First-principles data

compound  space group  functional  electric field gradient Vzz at V [×10²¹ V/m²]  V quadrupolar asymmetry parameter ηQ  size of the V NMR quadrupolar coupling CQ [MHz]  highest NQR transition frequency for V [MHz]  electric field gradient Vzz at Ru [×10²¹ V/m²]  Ru quadrupolar asymmetry parameter ηQ
VRuRhGe  I-4m2  DFT-r2SCAN  2.79  0.00  3.51  0.752  3.03  0.98